| crystal | space group | functional | result |
|---|---|---|---|
| orthorhombic Ba1 F6 Pd1 Sr1 | Aea2, #41 | r²SCAN | hole mass (along a) 17 m_e; hole mass (along b) 17 m_e |
| MoCrCo | Imma | r²SCAN | states at the Fermi level per eV per atom of its element (Mo 4d) 0.71; states at the Fermi level per eV per atom of its element (Cr 3d) 0.56; states at the Fermi level per eV per atom of its element (Co 3d) 0.55 |
| monoclinic Br2 Cl4 Hf1 Tl2 | C2/m, #12 | r2SCAN+rVV10 | energy above hull 2 meV/atom; cohesive energy 3.85 eV/atom; density 5.75 g/cm³; formation energy with spin-orbit coupling -1.632 eV/atom |
| YCuSi | P63/mmc | r²SCAN | field gradient Vzz (Si) 0.35 ×10²¹ V/m²; field gradient's asymmetry (Si) 0.00 |
| DyOs2Si2 | I4/mmm | r²SCAN | resistivity times mean free path along worst axis 14.1 ×10⁻¹⁶ Ω m² |
| YMg2Ir | Cmcm | r²SCAN | width of hyperbolic range 0.00 eV; mean interband ε2 from 800 to 2500 nm 31 |
| La8RhIr5 | I-4 | r²SCAN | states at the Fermi level per eV per atom of its element (La 5d) 0.64; states at the Fermi level per eV per atom of its element (La 4f) 0.065; states at the Fermi level per eV per atom of its element (Rh 4d) 0.20; states at the Fermi level per eV per atom of its element (Ir 5d) 0.21 |
| rhombohedral Ba1 Gd1 O3 | R$\bar{3}$c, #167 | r²SCAN | absorption of a small sphere in water (400 to 700 nm) 18 μm²/μm³; absorption of a small sphere in water (700 to 1350 nm) 36 μm²/μm³ |
| monoclinic Bi2 Pm1 S6 Tl3 | C2/m, #12 | r2SCAN+rVV10 | nearest neighbours (Pm–S) 2.82 Å; nearest neighbours (Bi–S) 2.83 Å; nearest neighbours (Tl–S) 3.19 Å |
| orthorhombic ordered Ba$_{0.75}$Sr$_{0.25}$CoO$_{3}$ | Pmm2, #25 | r2SCAN+U shifted to the HSE06 gap | refractive index at long wavelengths 2.33; electronic permittivity 5.44; refractive index at 589 nm 2.49; birefringence at long wavelengths 0.292; birefringence at 589 nm 0.380; Abbe number 9.3 |
| orthorhombic Ag2 Ca1 S4 Sn1 | I222, #23 | r²SCAN | elastic constant (C11) 92.5 GPa; elastic constant (C12) 21.0 GPa; elastic constant (C13) 29.3 GPa; elastic constant (C22) 66.9 GPa; elastic constant (C23) 20.5 GPa; elastic constant (C33) 28.5 GPa |
| orthorhombic In1 Ni8 Sn2 | Immm, #71 | r²SCAN | nearest neighbours (Ni–Sn) 2.52 Å; nearest neighbours (Ni–Ni) 2.53 Å; nearest neighbours (Ni–In) 2.55 Å |